DFT results

Compound & Symmetry & System & Functional & Remark & Result \\
\hline
substrate-free film of 6 cation layers cut parallel to (100) from crystalline TiO2 of the α-PbO2 structure type (Pbcn) & - & pristine surface, indexed using lattice parameters 4.5, 5.5 and 4.9 Å & r2SCAN+rVV10 & not checked against measurements & E_surf (mean of both faces) 1.73 J m⁻²; absolute vacuum-level difference between the two surfaces 0.00 eV \\
AlHI2 adsorbed on Al/Sc-terminated Al3Sc(111) & - & - & detailed balance with unit sticking on r2SCAN+rVV10//rev-vdW-DF2 & the same calculation in rev-vdW-DF2 missed its lab check on binding energies; some starts fell apart, so it may be short-lived & log10 of the desorption rate constant in s⁻¹ at 200 °C -6.9; log10 of the desorption rate constant in s⁻¹ at 300 °C -2.8; log10 of the desorption rate constant in s⁻¹ at 400 °C 0.0 \\
reaction Mo((CH3)3CN)2(N(CH3)2)2* → Mo((CH3)3CN)(N(CH3)2)2* + (CH3)3CN* on Mo(110) precovered with 1.7 N(CH3)2 per nm² & - & cell cross-section 1.75 nm^2 & RPBE//rev-vdW-DF2 & the reactant is unbound in this method, so this means little & activation energy (Ea) relative to the adsorbed reactant state 0.48 eV \\
the gas-phase dissociative electron attachment e⁻ + YCl2(OEt) → YCl2 + OEt⁻ & - & - & B2GP-PLYP-D3(BJ)//ωB97X-D3(BJ) & not checked against measurements & thermochemical threshold Eth(0 K) 3.44 eV \\
H abstraction from adsorbed cyclopentadiene by the Rh(211) surface to form Cp(ads) and H(ads) & - & - & harmonic transition-state theory on RPBE//rev-vdW-DF2 & - & log10(kf/s⁻¹) at 200 °C 6.4; log10(kf/s⁻¹) at 300 °C 7.5; log10(kf/s⁻¹) at 400 °C 8.4; log10 kb (s⁻¹ per site, unit coverages) at 300 °C 5.0; log10 of the probability of reaction per surface impingement from the gas at 300 °C 0.0 \\
an extra Be atom in hydrogenated amorphous silicon carbonitride (SiCN:H) with 39% H & - & mean over cells' lowest sites & PBEsol on r2SCAN geometries & not checked against measurements; the glass is a bond-switching model & (0/2+) transition level above the valence band 0.93 eV \\
gas-phase formation of Ta(SiH3)F4 and HF from TaF5 and SiH4 by silylation & - & - & transition-state theory with Eckart tunneling on CCSD(T)//ωB97X-D3(BJ) & not checked against measurements; its basis overbinds saddles with such heavy atoms, so the barrier is probably too low & decadic logarithm of the reaction rate constant in cm³ per molecule per second at 100 °C in the high-pressure limit -39.1; decadic logarithm of the reaction rate constant in cm³ per molecule per second at 200 °C in the high-pressure limit -33.4; decadic logarithm of the reaction rate constant in cm³ per molecule per second at 300 °C in the high-pressure limit -29.6; decadic logarithm of the reaction rate constant in cm³ per molecule per second at 400 °C in the high-pressure limit -26.9 \\
zinc-blende-type AlN alloyed with Dy at a cation fraction of 8.33% & - & zero stress, one Al44Dy4N48 special quasirandom structure (SQS) & r2SCAN+rVV10 & not checked against measurements & lattice parameter a 4.438 Å \\
reaction of [TaO(OH)3(H2O)2] with C2H5NO2 in water to give [TaO(C2H4NO2)(OH)2(H2O)] and 2 H2O & - & ligand, in any protonation state: glycinate & LC-ωPBE-D3(BJ)/SMD//B3LYP-D4 with no outer waters & not checked against measurements, and ωB97M-V/SMD's mean absolute error on binding constants is 8.1 log units & log10(Keq) at T = 25 °C 7.2 \\
bare MgO(100) & - & Si atom (bonded to 3 C and Cl) of intact adsorbed SiMe3Cl, coverage 0.71 per nm² & HSE06 ΔSCF on r2SCAN+rVV10 geometries & its lab check passed, but had no case like this; at best metastable, as a reacted form is lower & Si 2p3/2 core-level binding energy (CLBE, from the surface's pre-adsorption vacuum level, aligned to one measured peak) 106.50 eV \\
gaseous SbCl2 & - & name: antimony dichloride & CCSD(T)//ωB97X-D3(BJ) & not checked against measurements & IE_v 8.33 eV; adiabatic ionisation potential (AIP) 8.28 eV; vertical EA 1.65 eV \\
the reaction OSiO* → SiO* + O* on Al-terminated RuAl(100) & - & - & harmonic transition-state theory on RPBE//rev-vdW-DF2 & - & log10(kf/s⁻¹) at 200 °C -2.6; log10(kf/s⁻¹) at 300 °C 0.1; log10(kf/s⁻¹) at 400 °C 1.9; log10 kb (s⁻¹ per site, unit coverages) at 300 °C 8.4 \\
m-phase HfO2 with P21/c symmetry & - & film constrained in plane to the (111) net of the polar phase, biaxially strained by -1%, in its own energetically favored orientation & GGA-PBEsol & not checked against measurements; the monoclinic phase is strongly distorted & calculated Eg 4.50 eV \\
bare, unpassivated (100) TiN & - & C atom (bonded to 3 H and Al, and to Ti of the surface; one of 2 alike) of intact adsorbed AlMe3, θ = 0.86 nm⁻² & PBEsol ΔSCF on r2SCAN+rVV10 geometries & not checked against measurements; the hole is probably overscreened in this small cell & C 1s binding energy shift relative to C bonded to 3 H and Al in gas-phase trimethylaluminum, with the work function of the adsorbate-free surface added -2.26 eV \\
4H-SiC(0001) slab with every top-layer silicon atom terminated by one OH group & - & HfCl4 adsorbed, simulation cell cross-section 0.98 nm² & transition-state theory on ωB97M-V//r2SCAN+rVV10 & not checked against measurements; on the hexagonally stacked one of this polytype's two terraces & molecular desorption activation energy from the local Arrhenius slope at 250 °C 1.22 eV; common logarithm of k_des in s⁻¹ for the molecularly adsorbed species leaving intact at 150 °C 3.5; common logarithm of k_des in s⁻¹ for the molecularly adsorbed species leaving intact at 250 °C 6.3; common logarithm of k_des in s⁻¹ for the molecularly adsorbed species leaving intact at 350 °C 8.2; common logarithm of k_des in s⁻¹ for the molecularly adsorbed species leaving intact at 450 °C 9.5 \\
NiSi (nickel silicide) & #62 & point defect S_i, most stable site, S takes a site of Ni and pushes that atom out, S next to 2 Ni and 4 Si, host Ni displaced off the lattice sites & r2SCAN meta-GGA & - & minimum S-Ni distance 2.21 Å; minimum S-Si distance 2.21 Å; d(S–V_Ni) with the vacancy at the nearest ideal Ni site 0.63 Å \\
layered hexagonal (held flat) AlN with Y on 16.7% of the cation sites & - & clamped to the wurtzite phase's (0001) plane at +2% biaxial strain, one quasi-random Al40Y8N48 cell & r2SCAN meta-GGA & not checked against measurements & lattice parameter a 3.293 Å; lattice parameter c 4.554 Å \\
In2O3 in the amorphous phase & - & O atom (of a hydroxyl; neighbours In at 2.23 Å (which has 6 O), In at 2.28 Å (6 O), In at 2.38 Å (6 O), In at 2.58 Å (6 O); H at 0.970 Å; 0.97 Å from the defect) at interstitial H (charge +1; as a hydroxyl; nearest metals In at 2.5 Å, In at 2.5 Å, In at 2.6 Å, In at 2.7 Å and In at 2.8 Å), broadening of 1 eV, energy axis shifted so the ZnO peak matches experiment & r2SCAN with a full core hole & not checked against measurements; a learned potential made the glass & σ_peak (O K-edge absorption, 1st of 2 peaks) 1.05 Mb; O K-edge XAS intensity at the top of peak 2 of 2 (as a cross section) 1.16 Mb \\
amorphous InGaZnO_x (In/Ga/Zn molar ratio 1/4/1) & - & Ga atom (with a share of the trapped electrons; neighbours O at 1.92, 1.94 and 1.96 Å; nearest metal In at 2.74 Å; 1.7 Å from the defect) at an O vacancy holding one H (charge -1; as H on metal; the missing O was bonded to 1 In and 2 Ga; nearest metals Ga at 1.7 Å, In at 1.8 Å, Ga at 2.3 Å, Ga at 3.2 Å and Ga at 3.3 Å) & LAK ΔSCF on r2SCAN geometries & not checked against measurements; a learned potential made the glass; metals trap two of the electrons, and in HSE06 such forms are almost never as stable as charge +1; without the cell's charged background, about 0.2 eV higher per unit of positive charge & Ga 2p core-level shift (CLS) from the mean Ga binding energy in the pristine film -0.58 eV \\
β-Si3N4 & - & point defect Au_Si, M_tot = 2 μ_B at q = +1, M_tot = 1 μ_B at q = 0 & HISS & the spin is unsure; such values missed their lab check & vertical emission energy for radiative electron capture at charge state +1 5.25 eV; vertical photoionisation energy for electron release from charge state 0 6.58 eV; E_opt (vertical), hole photoionization to the valence band from charge +1 1.38 eV \\
splitting of adsorbed SiH3N(C(CH3)(NCH3))(CH3) into surface-bound SiH3 and N,N'-dimethylacetamidinate fragments on the (111) face of iridium & - & Me-amd: N,N'-dimethylacetamidinate & harmonic transition-state theory on optB88-vdW//rev-vdW-DF2 & the same calculation in rev-vdW-DF2 missed its lab check on barriers; it probably has a faster way to split; only an estimate, as no saddle converged; a reactant or product has no intact minimum & log10 kb (s⁻¹ per site, unit coverages) at 300 °C -5.3 \\
amorphous InGaZnO_x (In/Ga/Zn molar ratio 2/2/1) & - & O atom (bonded to 1 In, 2 Ga and 1 Zn at 1.85 to 2.33 Å), pristine, quenched model 1 & r2SCAN with semicore states & such values missed their lab check; a learned potential made the glass & NQCC C_Q for ¹⁷O 3.82 MHz \\
MgRh6As4 (magnesium rhodium arsenide) & #187 & r2SCAN-relaxed structure & r2SCAN + Boltzmann transport with a constant mean free path & this method missed its lab check; the bands' parts of the mean Hall coefficient nearly cancel, so unequal scattering could change even its sign & ordinary Hall coefficient for B ∥ a and ωcτ ≪ 1 at 295 K (RH < 0 for electrons) 0.101 ×10⁻¹⁰ m³/C; low-field ordinary RH (295 K, H ∥ c) 9.09 ×10⁻¹⁰ m³/C; direction-averaged initial slope dρ_H/dB of the ordinary Hall resistivity at 295 K (negative if electron-like) 3.10 ×10⁻¹⁰ m³/C \\
gas-phase reaction In(OH) → In + OH & - & - & a collision-limit estimate on ωB97M-V//PBE0-D3(BJ) & not checked against measurements; spin-orbit coupling is treated only roughly & log10 of the upper-bound first-order rate constant (s⁻¹) in the high-pressure limit at 200 °C -27.7; log10 of the upper-bound first-order rate constant (s⁻¹) in the high-pressure limit at 300 °C -20.2; log10 of the upper-bound first-order rate constant (s⁻¹) in the high-pressure limit at 400 °C -15.0 \\